Simulation summary

| formula | case | functional | net Bader charge of the reacting Ti atom at the TS [e] | net Bader charge of the reacting Mo atom at the TS [e] | net Bader charge of the reacting Cl atom at the TS [e] |
|---|---|---|---|---|---|
| pristine TiN(100) | reaction MoCl5 → MoCl4* + Cl* at a full inhibitor layer of bis(dimethylamino)dimethylsilane (bound by SiMe2(NMe2)2 → SiC4H12N* + C2H6N*; 1.1 per nm²), less one molecule per cell,, 1.78 nm² cell | r2SCAN+rVV10 | 1.92 | 1.36 | -0.69 |